Crystal, Space group, Case, Functional, Remark, Result
Ti vacancy in a stack of monoclinic HfO2(010) between TiN(001) electrodes with 7.5 more O per nm², -, "within the electrode, d = 4.4 Å from interface 1, site with 6 N bonds, 9.4×10¹³ cm^-2", LAK, one site in one model; only its sign was checked against measurements, "change in electron barrier height, ΔΦB,n (positive = higher EWF) 0.03 eV"
monoclinic HfO2, -, "complex of hafnium-site aluminum and hafnium-site indium (Al_{Hf}–In_{Hf}), charge -1, spin 1/2, about C1 symmetry, nucleus: Al with 6 O at 1.84 to 2.18 Å, part of the defect, 1.87 Å from the atom with the most spin", DD-PBE0 on HSE06 geometries, this charge is never the stable one, ²⁷Al quadrupolar coupling constant -4.37 MHz; site spin magnetisation (Voronoi-cell integration) -0.005 electrons
CH2CC(ads) → CHCC(ads) + H(ads) on Al/Cu-terminated θ-CuAl2(101), -, -, RPBE//rev-vdW-DF2, not checked against measurements; the surface itself rearranges, reaction energy at infinite separation of the adsorbed species 0.40 eV
bare a-Al2O3, -, "O atom (bonded to C, and to Al of the surface) of intact adsorbed acetic acid, surface coverage 0.90 nm⁻²", r2SCAN ΔSCF on r2SCAN+rVV10 geometries, "one small patch, and a learned potential made the glass; at best metastable, as a reacted form is lower", "O 1s core-level binding energy (CLBE, from the surface's pre-adsorption vacuum level, aligned to one measured peak) 539.41 eV; oxygen 1s core-electron binding energy shift (ΔCEBE) from the same level in the substrate 2.53 eV; O 1s initial-state shift vs. the substrate line 2.06 eV; final-state contribution to the O 1s core-level shift relative to the substrate peak 0.47 eV"
diamond-cubic Ge, Fd-3m, "complex of substitutional bismuth and substitutional carbon (Bi_{Ge}–C_{Ge}), at the measured lattice, charge 0, C3v symmetry, local vibrational mode: the 2nd highest of 2", DFT (r2SCAN), "the cell may be too small; less sure, as it changed much with one k-point", kinetic energy distribution (KED) fraction for the C atom in the defect 0.65; fraction of the mode's kinetic energy on a Ge atom 2.05 Å from the defect's C atom (largest fraction among 3 such atoms) 0.05; 2nd highest kinetic energy distribution (KED) fraction among the 3 germanium atoms 2.05 Å from the defect's carbon 0.05; mode KE fraction on one Ge at 2.05 Å from defect C (3rd highest of 3 values) 0.05; displacement angle θ relative to ⟨111⟩ (defect C) 0 °
CH2C(C)NCCHN adsorbate on the Co/Si-terminated CoSi2(110) facet, -, -, optB88-vdW//rev-vdW-DF2, the same calculation in rev-vdW-DF2 missed its lab check, "reaction energy to form it from the gases CH4, NH3 and H2 7.51 eV"
amorphous InGaZnO4 (cooled at 3 K/ps), -, "H atom (neighbours In at 1.79 Å (which has 3 O), Ga at 1.95 Å (4 O); nearest O at 2.27 and 2.58 Å) at an O vacancy with one H 2.9 Å away (charge -1; as H on metal; the missing O was bonded to 3 In; the metals nearest to the vacant site are In at 1.9 Å, In at 1.9 Å, In at 2.0 Å, Zn at 2.9 Å and Ga at 3.5 Å)", LAK on r2SCAN geometries, "such values missed their lab check, which had only other elements; a learned potential made the glass; metals trap two of the electrons, and in HSE06 such forms are almost never as stable as charge +1; includes a lasting rearrangement of the glass", ²H C_Q 0.054 MHz; quadrupole asymmetry parameter η 0.31
"In_P close to the Al2O3–InP(001) interface, InP In-terminated", -, "4.7 Å into the InP from interface 2, the lower cation-terminated (001) face of InP against Al2O3, at a site bonded to 4 In", DFT (r2SCAN), one site in one model; the same calculation in HSE06 missed its lab check, (+2/0) charge transition level above the VBM of InP 0.24 eV; (0/-1) charge transition level above the VBM of InP 0.74 eV
reaction AlCpI* → AlI* + (Cp)* on Al-terminated Ni2Al3(10-11), -, -, harmonic transition-state theory on optB88-vdW//rev-vdW-DF2, "the same calculation in rev-vdW-DF2 missed its lab check on barriers; the barrier may be far too high, as the top wasn't joined to the reactant; no saddle, as the path falls straight to the products", decadic logarithm of the forward rate coefficient in s⁻¹ at 200 °C 9.7; decadic logarithm of the forward rate coefficient in s⁻¹ at 300 °C 10.3; decadic logarithm of the forward rate coefficient in s⁻¹ at 400 °C 10.7; log10 of the reverse reaction rate per site in s⁻¹ at unit coverages and 300 °C 5.7
Ta, Im-3m, "rhenium replacing tantalum at the pure screw (1/2)⟨111⟩ dislocation, b = 1/2⟨111⟩, line direction ⟨111⟩, defect spacing of 8.5 Å along the line", DFT-PBEsol, "the same calculation in r2SCAN missed its lab check; only the best place tried, as it's hardly bound or is repelled", "defect–dislocation binding energy, positive for attraction -0.04 eV"
protonolysis reaction TaI5 + CH3CH(CH3)OH → Ta(CH3CH(CH3)O)I4 + HI in the gas phase, -, -, transition-state theory with Eckart tunneling on PBE0-D3(BJ)//ωB97X-D3(BJ), "the same calculation in ωB97M-V missed its lab check on rates; overstated, as the saddle lies below the reactants", log10(k∞/cm³ molecule⁻¹ s⁻¹) at 100 °C -13.9; log10(k∞/cm³ molecule⁻¹ s⁻¹) at 200 °C -14.3; log10(k∞/cm³ molecule⁻¹ s⁻¹) at 300 °C -14.5; log10(k∞/cm³ molecule⁻¹ s⁻¹) at 400 °C -14.6
(101)-oriented alpha-cristobalite SiO2 with a silanol number of 4.9 OH/nm2 (all single silanols), -, "reaction Zn-O-H* + TiCl4 → Zn-O-TiCl3* + HCl (next cycle's ligand exchange; following O-H* + ZnMe2 → O-ZnMe* + CH4 and then O-ZnMe* + H2O → O-Zn(OH)* + CH4; the grafted Zn is bonded to one O and one OH of the surface), simulation cell of area 1.63 nm²", RPBE//r2SCAN+rVV10, r2SCAN+rVV10 missed its lab check on barriers; other bonds change too, "forward barrier relative to the initial state of the path 1.19 eV; energy of the transition state with respect to the infinitely separated reactants 0.54 eV; Ea,rev (from adsorbed products) 0.35 eV; overall activation energy (maximum energy increase from any state to any later state, including desorption) 1.19 eV"